Relaxed structures from a DFT study of Ni on Ga's site at the perfect screw dislocation in GaP (F-43m)

They can include metastable forms and reference structures, such as a clean host or a free molecule. Learned potentials proposed many of the starting structures, and made any amorphous part.

The defect in the dipole's cell (Ga287NiP288, charge +2), relaxed in r2SCAN:
576
Lattice="20.4179 -18.8984 1.9269 19.8643 18.8984 -1.9277 0 0 15.4207" pbc="T T T"
Ga 28.946 9.847 -0.951
P 13.305 8.988 -0.713
P 26.71 9.097 -0.732
Ga 13.303 6.627 -0.64
Ga 15.529 9.789 -0.573
Ga 22.231 9.865 -0.551
Ga 24.448 13.033 -0.582
P 17.797 5.891 -0.478
P 24.491 5.948 -0.537
Ga 20.017 6.698 -0.464
P 20.006 9.059 -0.511
P 15.524 12.152 -0.543
P 22.221 12.227 -0.495
Ga 17.745 12.957 -0.461
Ga 17.828 3.533 -0.33
P 17.72 15.317 -0.319
Ga 19.934 16.134 -0.293
Ga 15.795 0.37 -0.027
Ga 22.392 0.426 0.001
Ga 39.138 0.384 0.021
P 19.86 18.49 -0.034
P 13.644 -0.482 0.052
Ga 5.559 0.456 0.093
P 24.715 -3.513 0.402
Ga 13.577 -2.838 0.373
P 5.473 2.803 0.371
Ga 34.605 3.487 0.381
Ga 26.954 -2.748 0.511
P 32.372 2.661 0.516
Ga 7.699 3.55 0.612
Ga 11.35 -6.047 0.738
P 11.394 -3.729 0.662
P 7.7 5.922 0.718
P 29.213 -6.687 0.825
Ga 30.092 6.696 0.843
P 30.084 9.055 0.926
Ga 9.931 6.666 1.036
P 9.935 9.033 0.958
P 9.088 -6.694 1.064
Ga 31.421 -5.888 1.155
Ga 27.864 3.613 1.248
P 27.856 5.96 1.151
Ga 12.171 9.79 1.166
Ga 25.589 9.883 1.231
P 31.369 -3.475 1.252
P 12.239 2.68 1.3
P 14.437 5.859 1.329
P 25.589 12.25 1.301
Ga 6.765 -2.662 1.444
Ga 16.662 6.659 1.426
Ga 23.365 6.728 1.398
P 16.653 9.021 1.371
P 23.359 9.089 1.361
Ga 18.877 9.825 1.417
Ga 14.393 12.94 1.366
P 4.552 -3.5 1.512
Ga 33.627 -2.794 1.518
P 10.304 -0.55 1.506
P 25.657 2.806 1.547
Ga 14.453 3.497 1.477
P 21.144 5.92 1.472
P 18.865 12.186 1.461
Ga 21.086 12.993 1.455
P 18.957 2.743 1.632
Ga 21.169 3.56 1.62
P 21.054 15.352 1.607
P 33.452 -0.444 1.842
Ga 2.189 0.417 1.921
Ga 12.443 0.356 1.853
Ga 19.04 0.39 1.919
Ga 35.727 0.361 1.93
P 16.834 -0.43 1.961
P 23.535 -0.37 1.98
P 6.685 -0.324 2.002
Ga 25.755 0.472 1.966
P 19.219 -16.158 2.195
Ga 21.436 -15.342 2.213
P 21.352 -3.539 2.221
Ga 16.889 -2.788 2.2
P 14.675 -3.599 2.319
Ga 23.572 -2.733 2.277
P 35.715 2.709 2.275
Ga 4.359 3.58 2.309
P 21.412 -12.982 2.351
Ga 16.944 -12.242 2.386
Ga 23.636 -12.182 2.427
P 16.934 -9.879 2.443
Ga 19.159 -9.075 2.401
P 19.151 -6.71 2.357
Ga 14.684 -5.959 2.445
Ga 21.373 -5.905 2.368
P 14.715 -13.045 2.472
P 23.631 -9.818 2.461
P 25.854 -6.657 2.527
Ga 10.196 -2.798 2.499
Ga 12.461 -9.101 2.644
Ga 25.856 -9.02 2.592
P 28.088 -3.517 2.569
P 8.825 2.884 2.626
Ga 31.264 3.546 2.58
P 12.461 -6.747 2.663
Ga 28.094 -5.895 2.704
P 31.239 5.897 2.702
Ga 8.743 0.563 2.897
Ga 28.95 9.854 2.906
P 11.078 5.869 3.028
P 32.587 -6.744 3.07
Ga 7.962 -5.86 3.052
P 29.083 2.77 3.061
Ga 11.078 3.497 3.127
Ga 26.723 6.719 3.125
P 13.294 9.021 3.14
P 26.716 9.084 3.123
P 7.985 -3.483 3.215
Ga 13.304 6.652 3.215
Ga 30.253 -2.739 3.252
P 24.492 5.945 3.315
P 20.003 9.051 3.343
Ga 15.524 9.802 3.279
Ga 22.227 9.858 3.303
P 15.513 12.166 3.307
Ga 24.445 13.025 3.266
P 34.791 -3.596 3.416
P 17.789 5.879 3.376
Ga 20.011 6.69 3.39
P 22.219 12.219 3.358
Ga 17.738 12.965 3.393
Ga 37.009 -2.791 3.543
Ga 3.403 -2.727 3.495
P 15.592 2.704 3.462
Ga 17.813 3.518 3.524
Ga 24.509 3.588 3.469
P 17.707 15.327 3.533
Ni 28.583 0.748 3.582
P 22.298 2.774 3.564
Ga 19.923 16.141 3.564
P 3.262 -0.38 3.829
P 36.937 -0.433 3.785
Ga 15.636 0.358 3.829
Ga 22.368 0.42 3.848
Ga 39.15 0.385 3.837
P 19.838 18.496 3.826
P 13.389 -0.456 3.924
P 20.173 -0.405 3.861
Ga 5.444 0.424 3.913
Ga 32.424 0.395 3.9
P 26.879 -0.459 3.971
P 22.561 -16.127 4.119
Ga 18.081 -15.383 4.148
P 18.013 -3.577 4.139
Ga 20.225 -2.762 4.12
Ga 13.525 -2.806 4.226
P 5.486 2.795 4.227
P 18.06 -13.021 4.296
Ga 20.285 -12.215 4.286
P 20.274 -9.853 4.332
P 22.484 -6.694 4.321
Ga 18.032 -5.937 4.279
P 24.663 -3.55 4.267
P 30.207 -0.451 4.288
Ga 34.595 3.504 4.265
P 24.757 -12.959 4.361
Ga 13.608 -12.248 4.447
Ga 15.819 -9.1 4.388
Ga 22.499 -9.056 4.373
P 15.812 -6.741 4.357
Ga 24.707 -5.908 4.418
Ga 26.877 -2.792 4.395
P 32.367 2.712 4.434
Ga 26.983 -12.175 4.535
P 13.597 -9.896 4.523
P 26.982 -9.817 4.543
P 11.278 -3.506 4.497
Ga 7.689 3.669 4.508
Ga 11.299 -5.901 4.587
P 7.684 5.999 4.587
P 29.221 -6.709 4.687
Ga 30.072 6.67 4.697
Ga 29.219 -9.072 4.764
P 9.939 9.043 4.816
P 30.077 9.036 4.777
P 9.079 -6.675 4.924
Ga 9.937 6.679 4.891
Ga 31.473 -6.026 4.986
P 27.851 5.881 5.002
Ga 12.172 9.797 5.048
P 31.508 -3.692 5.053
Ga 27.882 3.49 5.072
Ga 25.58 9.881 5.076
P 12.227 2.631 5.184
P 14.431 5.842 5.18
Ga 23.36 6.722 5.248
P 16.65 9.018 5.219
P 23.354 9.083 5.214
P 25.574 12.242 5.155
Ga 14.396 12.936 5.233
Ga 6.783 -2.7 5.273
Ga 14.446 3.472 5.34
P 21.139 5.918 5.324
Ga 16.656 6.652 5.279
Ga 18.875 9.824 5.269
P 18.866 12.188 5.311
Ga 21.09 12.997 5.306
P 4.558 -3.514 5.36
Ga 33.696 -2.827 5.36
P 25.637 2.77 5.383
Ga 8.715 0.52 5.516
P 18.952 2.741 5.482
Ga 21.164 3.558 5.468
P 21.062 15.359 5.454
P 33.707 -0.469 5.658
Ga 19.028 0.386 5.738
P 6.576 -0.374 5.79
P 16.83 -0.438 5.755
P 23.461 -0.388 5.811
Ga 2.184 0.418 5.803
Ga 25.666 0.42 5.754
Ga 35.882 0.367 5.759
Ga 12.355 0.319 5.92
P 19.216 -16.16 6.042
Ga 16.878 -2.793 6.04
Ga 21.434 -15.348 6.062
P 14.667 -3.609 6.142
P 21.334 -3.55 6.086
Ga 23.545 -2.738 6.14
P 35.748 2.707 6.126
Ga 4.356 3.579 6.149
P 21.412 -12.988 6.204
Ga 16.941 -12.238 6.248
P 19.144 -6.714 6.219
Ga 21.365 -5.912 6.229
P 14.715 -13.035 6.345
Ga 23.636 -12.187 6.283
P 16.932 -9.877 6.305
P 23.626 -9.826 6.315
Ga 19.156 -9.077 6.261
Ga 14.679 -5.969 6.285
Ga 25.855 -9.045 6.446
P 25.844 -6.684 6.38
P 28.077 -3.563 6.404
P 8.822 2.759 6.415
Ga 12.452 -9.111 6.466
P 12.45 -6.751 6.459
Ga 31.17 3.517 6.49
Ga 28.077 -5.92 6.559
Ga 10.195 -2.892 6.566
P 30.388 -0.583 6.585
P 31.203 5.881 6.57
Ga 28.942 9.839 6.757
Ga 7.942 -5.874 6.917
Ga 30.326 -2.906 6.89
P 10.292 -0.569 6.911
P 11.066 5.863 6.878
Ga 26.708 6.727 6.939
P 32.584 -6.737 6.974
P 28.96 2.752 7.028
Ga 11.04 3.496 6.956
P 13.304 8.989 6.992
P 26.707 9.085 6.961
P 7.945 -3.511 7.1
Ga 13.303 6.628 7.067
Ga 15.529 9.79 7.135
Ga 24.446 13.035 7.122
P 17.795 5.89 7.23
P 24.487 5.935 7.161
Ga 20.015 6.697 7.243
P 20.004 9.059 7.198
Ga 22.229 9.865 7.155
P 15.523 12.153 7.162
P 22.219 12.228 7.214
Ga 17.745 12.958 7.248
P 34.798 -3.601 7.296
Ga 3.415 -2.717 7.343
P 15.616 2.711 7.323
Ga 24.508 3.573 7.304
Ga 37.012 -2.792 7.411
P 22.288 2.771 7.414
Ga 17.825 3.532 7.378
P 17.722 15.319 7.387
Ga 19.935 16.136 7.415
Ga 32.467 0.325 7.531
P 3.341 -0.368 7.688
P 20.12 -0.405 7.716
P 26.709 -0.391 7.743
P 36.941 -0.437 7.678
Ga 15.796 0.368 7.679
Ga 22.322 0.417 7.69
Ga 39.143 0.386 7.713
P 19.858 18.492 7.668
P 13.645 -0.484 7.761
Ga 5.56 0.456 7.803
P 22.555 -16.124 7.976
Ga 18.098 -15.372 8.004
P 17.988 -3.575 7.995
Ga 20.2 -2.762 7.975
Ga 28.84 0.526 7.962
Ga 20.292 -12.21 8.14
Ga 18.016 -5.937 8.135
P 24.696 -3.529 8.116
Ga 13.576 -2.84 8.083
P 5.474 2.802 8.08
Ga 34.586 3.476 8.102
P 18.071 -13.015 8.151
P 24.759 -12.958 8.219
P 20.282 -9.849 8.186
Ga 15.802 -9.101 8.245
Ga 22.505 -9.049 8.229
P 15.794 -6.738 8.215
P 22.494 -6.687 8.176
Ga 26.917 -2.719 8.219
Ga 13.576 -12.246 8.308
Ga 24.718 -5.89 8.268
P 32.362 2.639 8.252
Ga 7.7 3.549 8.323
Ga 26.98 -12.158 8.42
P 13.57 -9.88 8.38
P 26.983 -9.803 8.413
Ga 11.347 -6.05 8.448
P 11.393 -3.732 8.372
P 7.7 5.919 8.429
P 29.221 -6.696 8.544
Ga 29.226 -9.064 8.626
Ga 30.077 6.7 8.557
P 30.081 9.059 8.64
Ga 9.932 6.662 8.748
P 9.938 9.027 8.671
P 9.086 -6.699 8.773
Ga 31.442 -5.921 8.861
P 31.428 -3.527 8.939
Ga 27.83 3.68 8.921
P 27.826 6.008 8.856
Ga 12.176 9.777 8.879
Ga 25.586 9.888 8.925
P 12.241 2.679 9.012
P 14.438 5.861 9.04
P 25.587 12.253 9.003
Ga 16.663 6.659 9.137
Ga 23.363 6.727 9.094
P 16.652 9.022 9.081
P 23.358 9.089 9.066
Ga 18.876 9.825 9.127
Ga 14.4 12.931 9.08
P 4.55 -3.499 9.221
Ga 33.669 -2.81 9.219
Ga 6.764 -2.663 9.154
P 10.306 -0.55 9.217
P 25.633 2.798 9.239
Ga 14.455 3.497 9.188
P 21.142 5.92 9.179
P 18.862 12.187 9.173
Ga 21.085 12.994 9.166
P 18.952 2.743 9.342
Ga 21.164 3.56 9.322
P 21.05 15.353 9.319
P 33.544 -0.455 9.5
Ga 2.189 0.418 9.628
Ga 12.446 0.355 9.563
Ga 19.027 0.39 9.633
Ga 25.592 0.434 9.602
Ga 35.785 0.363 9.614
P 16.825 -0.432 9.674
P 23.416 -0.382 9.663
P 6.683 -0.325 9.712
P 19.223 -16.158 9.9
Ga 21.439 -15.341 9.921
P 21.333 -3.55 9.931
Ga 16.884 -2.789 9.913
P 14.672 -3.601 10.031
Ga 23.544 -2.733 9.977
P 35.737 2.71 9.977
Ga 4.36 3.581 10.019
P 21.414 -12.981 10.061
Ga 16.936 -12.248 10.098
Ga 23.637 -12.179 10.138
Ga 19.154 -9.08 10.112
P 19.143 -6.716 10.068
Ga 21.364 -5.911 10.078
P 14.708 -13.054 10.187
P 16.929 -9.884 10.154
P 23.634 -9.815 10.171
P 25.861 -6.65 10.235
Ga 14.681 -5.96 10.156
Ga 10.197 -2.797 10.209
Ga 25.859 -9.014 10.303
P 28.125 -3.496 10.259
P 8.826 2.883 10.337
Ga 31.224 3.518 10.296
Ga 12.457 -9.101 10.355
P 12.459 -6.747 10.374
Ga 28.099 -5.877 10.412
P 31.225 5.883 10.411
Ga 28.893 0.58 10.54
Ga 8.742 0.562 10.607
Ga 28.95 9.868 10.614
P 11.079 5.867 10.74
P 32.597 -6.762 10.786
Ga 7.961 -5.858 10.759
P 28.973 2.902 10.801
Ga 11.079 3.495 10.838
Ga 26.698 6.771 10.817
P 26.708 9.122 10.83
P 7.985 -3.482 10.924
Ga 30.347 -2.832 10.922
Ga 13.306 6.65 10.929
P 13.294 9.019 10.858
P 24.484 5.958 11.021
Ga 15.525 9.8 10.993
Ga 22.229 9.856 11.011
P 15.513 12.164 11.025
Ga 24.446 13.022 10.975
P 34.807 -3.605 11.131
Ga 24.495 3.601 11.142
P 17.791 5.88 11.087
Ga 20.014 6.689 11.1
P 20.004 9.051 11.053
P 22.22 12.219 11.067
Ga 17.737 12.965 11.108
Ga 3.401 -2.727 11.207
P 15.595 2.706 11.176
Ga 17.817 3.518 11.238
Ga 37.021 -2.792 11.256
P 22.29 2.78 11.272
P 17.703 15.327 11.253
Ga 19.92 16.141 11.279
P 3.257 -0.38 11.54
P 36.957 -0.433 11.494
P 26.86 -0.319 11.515
Ga 15.64 0.361 11.547
Ga 39.165 0.386 11.548
P 19.833 18.496 11.547
P 13.392 -0.454 11.638
P 20.157 -0.404 11.583
Ga 5.44 0.424 11.624
Ga 22.342 0.427 11.559
Ga 32.634 0.366 11.558
P 22.562 -16.126 11.828
Ga 20.222 -2.762 11.832
P 30.504 -0.566 11.841
Ga 18.095 -15.377 11.856
P 18.011 -3.577 11.852
Ga 13.526 -2.804 11.939
P 5.484 2.795 11.937
P 18.068 -13.016 12.005
Ga 20.291 -12.207 11.995
P 20.282 -9.844 12.041
P 22.499 -6.675 12.028
Ga 18.03 -5.938 11.99
P 24.699 -3.504 11.958
Ga 26.909 -2.671 12.03
Ga 34.622 3.51 11.963
P 24.758 -12.958 12.071
Ga 15.816 -9.103 12.098
Ga 22.507 -9.041 12.082
P 15.811 -6.743 12.068
Ga 24.725 -5.873 12.119
P 32.407 2.688 12.103
Ga 13.596 -12.256 12.156
Ga 26.983 -12.175 12.245
P 13.592 -9.901 12.233
P 11.279 -3.502 12.208
Ga 7.688 3.668 12.218
P 26.982 -9.816 12.252
Ga 11.3 -5.895 12.297
P 7.683 5.998 12.296
P 29.226 -6.71 12.393
Ga 30.085 6.698 12.396
Ga 29.218 -9.073 12.473
P 9.938 9.043 12.526
P 30.083 9.057 12.486
P 9.079 -6.665 12.635
Ga 9.936 6.678 12.601
Ga 31.485 -6.063 12.71
Ga 27.809 3.655 12.738
P 27.837 5.993 12.708
P 31.528 -3.739 12.779
Ga 12.172 9.793 12.769
Ga 25.579 9.888 12.795
P 12.228 2.632 12.896
P 14.432 5.842 12.893
P 16.652 9.017 12.932
P 23.355 9.086 12.928
P 25.574 12.246 12.87
Ga 6.783 -2.699 12.982
P 21.143 5.92 13.039
Ga 16.658 6.652 12.991
Ga 23.362 6.726 12.961
Ga 18.878 9.823 12.98
P 18.868 12.187 13.023
Ga 14.393 12.933 12.953
Ga 21.092 12.996 13.018
P 4.558 -3.516 13.07
Ga 33.712 -2.847 13.077
P 25.623 2.827 13.087
Ga 14.447 3.473 13.052
Ga 8.714 0.52 13.226
P 18.959 2.744 13.199
Ga 21.171 3.561 13.183
P 21.063 15.358 13.167
P 33.777 -0.482 13.391
Ga 25.683 0.48 13.381
P 6.573 -0.374 13.499
P 16.839 -0.434 13.476
P 23.497 -0.37 13.51
Ga 2.181 0.417 13.518
Ga 19.04 0.39 13.467
Ga 35.935 0.367 13.489
Ga 12.354 0.32 13.632
P 19.226 -16.158 13.751
Ga 21.44 -15.345 13.772
P 21.354 -3.536 13.793
Ga 16.883 -2.79 13.754
Ga 23.572 -2.726 13.837
P 35.764 2.71 13.83
P 21.417 -12.984 13.914
P 19.154 -6.706 13.928
Ga 21.376 -5.901 13.936
P 14.671 -3.605 13.854
Ga 4.355 3.579 13.86
P 14.724 -13.03 14.049
Ga 16.95 -12.232 13.955
Ga 23.639 -12.181 13.992
P 16.938 -9.871 14.014
P 23.63 -9.819 14.024
Ga 19.163 -9.069 13.97
Ga 14.683 -5.964 13.996
P 25.849 -6.669 14.083
P 28.076 -3.533 14.075
P 30.482 -0.598 14.1
P 8.82 2.759 14.126
Ga 31.258 3.532 14.123
Ga 12.458 -9.1 14.174
Ga 25.858 -9.035 14.152
P 12.454 -6.742 14.169
Ga 28.08 -5.903 14.253
Ga 10.196 -2.89 14.277
P 31.217 5.891 14.263
Ga 7.942 -5.87 14.629
Ga 30.313 -2.923 14.579
P 10.291 -0.567 14.622
P 28.978 2.902 14.628
P 11.065 5.863 14.589
P 32.582 -6.742 14.706
Ga 11.039 3.497 14.667
Ga 26.711 6.743 14.682
P 7.946 -3.508 14.811
Ga 28.679 0.646 14.791
P 34.784 -3.604 15.029
P 15.618 2.711 15.035
Ga 24.512 3.591 15.03
Ga 37.001 -2.793 15.133
Ga 3.416 -2.719 15.055
P 22.303 2.776 15.135
Ga 32.517 0.353 15.233
P 3.341 -0.369 15.4
P 20.171 -0.395 15.439
P 26.762 -0.385 15.447
P 36.934 -0.439 15.426
P 22.555 -16.124 15.688
Ga 18.11 -15.366 15.713
P 18.004 -3.566 15.704
Ga 20.22 -2.754 15.686
Ga 20.298 -12.205 15.849
Ga 18.025 -5.93 15.844
P 18.077 -13.009 15.859
P 24.759 -12.957 15.929
P 20.287 -9.843 15.896
Ga 22.511 -9.042 15.939
P 15.802 -6.731 15.924
P 22.504 -6.677 15.885
Ga 13.592 -12.235 16.011
Ga 15.81 -9.094 15.954
Ga 24.73 -5.882 15.977
Ga 26.98 -12.156 16.129
P 13.576 -9.871 16.087
P 26.982 -9.8 16.12
Ga 29.224 -9.059 16.331
